Calculated properties

According to r²SCAN, an O atom (bonded to 4 In and 1 Zn; 2.87 Å from the defect) at interstitial H (charge -1; as H on metal; nearest metals In at 1.9 Å, In at 1.9 Å, Zn at 2.8 Å, Zn at 2.9 Å and In at 3.1 Å) in amorphous indium zinc oxide with an atomic In:Zn ratio of 5:1 (remark: not checked against measurements; a learned potential made the glass; usually not the lowest form at this charge; includes a lasting rearrangement of the glass; without the cell's charged background, about 0.2 eV higher per unit of positive charge; with the core hole its sign may differ) has an initial-state O 1s core-level binding energy shift relative to the O average in the defect-free film of 0.16 eV and an initial-state O 1s core-level shift (CLS) from the same atom's binding energy in the pristine structure of 0.19 eV.
At the GGA-PBEsol level, C replacing N (C_{N}) in wurtzite AlN [P63mc] (charge -1) shows a separation between the carbon atom and each of its 3 nearest aluminum atoms of 1.89 Å, a C–Al stretching force constant for the 3 nearest Al neighbors of 13.4 eV/Å², a C–Al distance (4th nearest Al atom) of 1.91 Å and a C–Al stretching force constant for the 4th nearest Al atom of 11.4 eV/Å².
According to GGA-PBEsol, the Hf adatom on the Al-terminated (001) surface of tetragonal Al3Hf (Strukturbericht D0_22) (top atoms shifted to the lowest form found in the cut's own cell) (remark: the same calculation in r2SCAN missed its lab check on pure metals' adatoms; its lowest form is Hf on Al's site plus Al adatom) has a migration energy of 2.39 eV, an E_f + E_m, stoichiometric, 300 °C of 3.43 eV and a saddle-point energy relative to the unreconstructed defect of 1.14 eV.
At the ωB97M-V//ωB97X-D3(BJ) level, the gas-phase dissociative ionization e⁻ + GaMe2(SiCl3) → GaMe2⁺ + SiCl3 + 2 e⁻ (remark: not checked against measurements) shows a reaction threshold energy from thermochemistry at 0 K of 9.03 eV.
At the HSE06 on r2SCAN+rVV10 geometries level, ZrO2:Gd (Pca2₁, 6.25% cation-site substitution, 1.56% of O sites vacant for charge balance) (clamped to the polar phase's (111) plane at 0% biaxial strain, in its own lowest orientation, one quasi-random Zr30Gd2O63 cell) (remark: not checked against measurements) shows an energy relative to the polar orthorhombic Pca2_1 film of -0.3 meV per formula unit.
At the r2SCAN-D4//ωB97X-D3(BJ) level, the gas-phase dissociative electron attachment e⁻ + TiCl4(NH3) → TiCl3(NH3)⁻ + Cl (remark: not checked against measurements) shows a reaction threshold energy from thermochemistry at 0 K of 2.43 eV.
At the optB88-vdW//rev-vdW-DF2 level, the carbon-depositing step CCN* → CN* + C* on the (0001) face of ruthenium (remark: the same calculation in rev-vdW-DF2 missed its lab check) shows an activation energy (E_a) relative to the adsorbed reactant state of 0.93 eV.
According to scalar-relativistic ωB97M-V, a neutral Ru atom interacting with a neutral Sn atom in vacuum (lowest electronic state found, head-on collision, by centre-of-mass energy) (remark: not checked against measurements) has a minimum approach distance at an energy of 1 eV of 1.941 Å, a minimum approach distance at an energy of 3 eV of 1.861 Å, a minimum approach distance at an energy of 10 eV of 1.696 Å, a minimum approach distance at an energy of 30 eV of 1.482 Å, a minimum approach distance at an energy of 100 eV of 1.210 Å and a minimum approach distance at an energy of 300 eV of 0.952 Å.